Simulation summary

crystal; space group; system; theory; average U value from linear response theory [eV]; average metal–ligand intersite Hubbard V from linear response [eV]; d character of the VBM (PBEsol+U+V) [%]
spiroffite-type Co2Te3O8; -; element: Co; PBEsol+U+V; 7.88; 0.96; 6
Magnéli phase V5O9; P-1, No. 2; element: V; PBEsol+U+V; 6.58; 1.30; 55
popovite (Cu5O10As2); -; element: Cu; PBEsol+U+V; 9.21; 1.03; 12